DFT results

Formula  Symmetry  System  Method  Result
stibnite Sb₂S₃  -  -  r2SCAN+D3(BJ)  longest distance from Sb to its first shell of neighbours 2.836 Å
Zn3Sb2  C2/m  -1.2% biaxial strain in the (010) plane  r2SCAN meta-GGA  longest distance from Sb to its first shell of neighbours 3.337 Å; strain normal to the (010) plane 0.679 %